First-principles data

bare TiN(100), reaction Ru(EtCp)2 → C14H17Ru* + H* (by C-H scission, on the surface's metal atoms; Ru(EtCp)2 = bis(ethylcyclopentadienyl)ruthenium) at a full inhibitor layer of trimethoxy(propyl)silane (bound by Si(nPr)(OMe)3 → SiC5H13O2* + CH3O*; 1.7 per nm²), 1.78 nm² cell, gas at 10 Pa by transition-state theory on r2SCAN+rVV10 (remark: not checked against measurements; from a constrained structure, not a true saddle; its electronic state is in doubt; other bonds change too; with estimated vibrations) → Arrhenius activation energy of the reaction from the adsorbed state (250 °C) 1.95 eV, log10 of the prefactor of the reaction from the adsorbed state in s⁻¹ (250 °C) 13.5, log10 of the rate constant of the reaction from the adsorbed state in s⁻¹ (250 °C) -5.3
a-Al2O3 with a surface OH coverage of 7.2 per nm², reaction O-H* + Mo(MeCp)(CO)2(NO) → O-Mo(CO)2(NO)* + MeCpH (Mo(MeCp)(CO)2(NO) = dicarbonyl(methylcyclopentadienyl)(nitrosyl)molybdenum) at a full inhibitor layer of bis(dimethylamino)dimethylsilane (bound by SiMe2(NMe2)2 + H* → SiC4H12N* + C2H7N; 1.8 per nm²), less one molecule per cell,, cell footprint 1.11 nm², gas pressure set to 10 Pa by transition-state theory on r2SCAN+rVV10 (remark: not checked against measurements; one patch of a glass that a learned potential made; the slab has a lower form; with estimated vibrations) → log10 of the prefactor of the reaction from the adsorbed state in s⁻¹ (250 °C) 12.7, log10 of the rate constant of the reaction from the adsorbed state in s⁻¹ (250 °C) -1.3
SnO2 (P42/mnm) heavily doped with Nb to 1.7×10²¹ cm⁻³ (6.25% substitution of Sn), periodic charge-neutral doping, pristine r2SCAN lattice constants, SOC not included by TASK on r2SCAN geometries (remark: not checked against measurements; dopant states pin the Fermi level, so the carrier count is an estimate) → Fermi level above the conduction band edge 0.273 eV
BHOC(CF3)(CHC(CF3)(O)) adsorbed on Ir(211) by rev-vdW-DF2 (remark: this method missed its lab check) → formation energy (against BH3(g), H2O(g), CH4(g), HF(g) and H2(g)) 5.47 eV
isolated Cd⁰–Cs⁰ atom pair, lowest-lying state found, classical elastic scattering, repulsive part of the interaction, Cs initially at rest, vs. Cd lab kinetic energy by scalar-relativistic r2SCAN (remark: not checked against measurements) → nuclear stopping cross section (at 185 eV) 523 eV Å², nuclear stopping cross section (at 554 eV) 1000 eV Å², nuclear stopping cross section (at 1846 eV) 1910 eV Å², nuclear stopping cross section (at 5537 eV) 3070 eV Å²
gas-phase ion-pair formation e⁻ + SnH2(OH) → SnH2⁺ (as loosely held pieces) + OH⁻ + e⁻ by PBE0-D3(BJ)//ωB97X-D3(BJ) (remark: not checked against measurements) → thermochemical threshold energy at 0 K 8.89 eV
hydroxyl-terminated wurtzite ZnO(0001) with bridging OH at a surface density of 5.6 nm⁻², surface O atom (bonded to H and Zn, and to Zr of the adsorbate; donating an H bond to O; 0.5 Å above the adsorbate-free surface's top heavy atom) beside the adsorbed product of the step O-H* + Zr(NMe2)4 → O-Zr(NMe2)3* + HNMe2, coverage 0.92 × 10¹⁴ cm⁻² by PBEsol ΔSCF on r2SCAN+rVV10 geometries (remark: its lab check passed, but had no case like this; the slab has an unscreened polarization field; the slab's own field lowers the top's lines by roughly 0.2 eV against the substrate's; the product may have lower forms) → core-level O 1s binding energy (from the vacuum level of the adsorbate-free surface, calibrated to one measured line) 534.29 eV, core-level O 1s binding-energy shift (relative to the substrate's own line) 0.77 eV
adsorbate-free m-HfO2(-111), reaction Hf* + 2 In(CH3)3(g) → [2 In in Hf's place, with 2 CH3 adsorbed]* + Hf(CH3)4(g) at a top Hf atom (originally bonded to 6 O), 1.31 nm² supercell by r2SCAN+rVV10 (remark: not checked against measurements) → reaction energy of the conversion 2.42 eV